When Mn-for-Al substitution at the CSL interface of RuAl(110) and TiN(111) (N-terminated) (one solute atom per 1.64 nm², matched at 13:21 surface cells, rotated by 11.3°, TiN strained by 1.7% and -1.2%) is calculated with DFT (PBEsol) (remark: not checked against measurements; an idealized interface, with no sites tried inside the TiN), the solute binding energy at the most stable site relative to a substitutional site in bulk RuAl, negative if bound is 0.04 eV.